Calculated properties

## shorted metal-ferroelectric-metal structure of Pca2_1 Hf$_{0.5}$Zr$_{0.5}$O$_{2}$(111) with Ru(0001) as top and bottom electrodes, 6 cation planes thick, ordered alloy, hcp Ru strained to fit the film, abrupt single-domain model, polarization counted from cubic fluorite, polarized from bottom to top, with one added O atom just under cation plane 3 from the bottom (by its place in the cubic fluorite), one per 45 Å², neutral cell
PBEsol with a finer k-mesh on r2SCAN+rVV10 geometries results
remark: not checked against measurements; the defect may be spread over several sites; includes a change in the film far from the defect; includes a slide or shear of the stack; includes the electrode's rearranging
uncorrected E$_{form}$ of the added O (reference O$_{2}$, 0 K): -1.78 eV

## vacuum-separated ZrO$_{2}$ (010) slab containing 6 cation planes and constructed from the non-centrosymmetric orthorhombic structure (space group Pca2_1), polar axis c, 2×1 cell, bare, doped with 2 N for O and 1 O vacancy per 54 Å² cell, dopants in the outermost cation layer
PBEsol on r2SCAN+rVV10 geometries results
remark: not checked against measurements
dissolution energy of N from NH$_{3}$ with formation of H$_{2}$O: 2.314 eV per N
Δ(E$_{vac}$,near − E$_{vac}$,far) on doping (faces near to and far from the dopants): -0.97 eV